First-principles data

amorphous SiO2 with 4.1 OH per nm², etch step (*O)3SiF + Cl2(g) → (*O)2SiClF + *OCl (Cl2 breaking the Si-O back bond), at the Si that starts bonded to F at 1.59, O at 1.60, O at 1.63 and O at 1.63 Å, whose 1.63 Å bond breaks, 1.45 nm² cell / rev-vdW-DF2//r²SCAN+rVV10 (remark: r2SCAN+rVV10 missed its lab check on barriers; a lower path may exist; a spin crossing wasn't calculated; its electronic state is in doubt; one patch of a glass that a learned potential made; one site of one small amorphous model; the reference surface relaxed to a lower form; the surface is metastable, as it has a lower form) / activation barrier (from the adsorbed state): 2.99 eV / transition-state energy (relative to the separated reactants): 2.56 eV / reverse barrier: 2.12 eV / overall barrier (largest rise from any state to a later one): 2.99 eV